Q: What does r2SCAN with HSE06's shift give for amorphous Si15Ge12Te38Se35 (remark: a learned potential made the glass)?
A: The refractive index n at λ = 1550 nm is 2.920.

Q: What does r2SCAN with HSE06's shift give for amorphous Ge–Sb–Te–Se (13 at.% Ge, 35 at.% Sb, 25 at.% Te and 27 at.% Se) (remark: a learned potential made the glass)?
A: The refractive index n at λ = 1550 nm is 4.337.